Formula; System; Theory; Remark; Result
amorphous InGaZnO4 (cooled at 270 K/ps); "O vacancy (charge +1; the missing O was bonded to 1 In and 3 Zn; nearest metals In at 1.6 Å, Zn at 1.9 Å, Zn at 2.3 Å, Zn at 2.4 Å and Ga at 3.6 Å)"; hybrid DFT (HSE06); "not checked against measurements; a learned potential made the glass"; energy relative to the mean of the two neighbouring charge states (positive if this form is never stable) 1.63 eV
non-polar orthorhombic (Pbcn) HfO2 with Zr on 25% of the cation sites, with the dopants filling adjacent cation planes in turn, normal to the polar phase's c axis; stress-free, Hf24Zr8O64 cell; DFT (LDA); -; "shortest edge of the pseudocubic cell 4.907 Å; middle edge of the pseudocubic cell 5.146 Å; longest edge of the pseudocubic cell 5.630 Å"
the reaction W((CH3)3CN)(N(CH3)2)* → W(N(CH3)2)* + (CH3)3CN* on W(110); -; rev-vdW-DF2; "this method missed its lab check; an earlier saddle may be higher; the saddle is mainly another motion than the bond's breaking"; activation barrier from the adsorbed reactant 0.59 eV
pseudomorphic V on Pt(100); -; rev-vdW-DF2; the same calculation in r2SCAN+rVV10 missed its lab check on wetting; "energy per atom to add monolayer 1 from the unstrained bulk metal (negative if it wets) -0.08 eV; change in surface energy from the first monolayer, against the bulk metal -0.17 J/m²; energy per atom to bury the first monolayer under the substrate's top layer -1.79 eV"
gas-phase reaction Ti(NMe2)3(NiPr2) → Ti(NMe2)3 + NiPr2; -; ωB97M-V//PBE0-D3(BJ); not checked against measurements; "bond dissociation enthalpy at 298 K 316.0 kJ/mol; Gibbs energy of reaction at 298 K and 1 bar 253 kJ/mol; Gibbs energy of reaction at 500 K and 1 bar 209 kJ/mol; Gibbs energy of reaction at 700 K and 1 bar 167 kJ/mol"
amorphous 3:1:2 indium-gallium-zinc oxide; "O atom (bonded to 3 In and 1 Ga; 3.06 Å from the defect) at an O vacancy (charge 0; the missing O was bonded to 1 In, 1 Ga and 2 Zn; nearest metals Ga at 1.7 Å, Zn at 1.8 Å, Zn at 1.9 Å, In at 2.6 Å and Ga at 3.3 Å)"; DFT (r2SCAN); "not checked against measurements; a learned potential made the glass; with the core hole its sign may differ"; "initial-state O 1s binding-energy shift (relative to its element's mean in the defect-free film) 0.19 eV; initial-state O 1s binding-energy shift (relative to the same atom without the defect) -0.13 eV"
Mo(110) (clean surface); intact adsorbed SiMe3(NMe2), coverage 0.89 per nm²; r2SCAN on r2SCAN+rVV10 geometries; at best metastable, as a reacted form is lower; work function with the adsorbate 3.24 eV
B substituting for Si at the Σ5 (310)[001] symmetric tilt grain boundary in fluorite NiSi2; one solute atom per 0.92 nm²; DFT (r2SCAN); "not checked against measurements; the fracture surfaces are metastable; the cut leaves faces that lie above the crystal's plain ones"; "Rice-Wang change in the work of separation per solute atom (negative if embrittling) (solute at its most stable site on either fracture surface) 0.00 eV; change in the work of separation per area (solute at its most stable site on either fracture surface) 0.00 J/m²; free-surface segregation energy from a substitutional site in bulk NiSi2 (negative if bound) (solute at its most stable site on either fracture surface) -0.98 eV"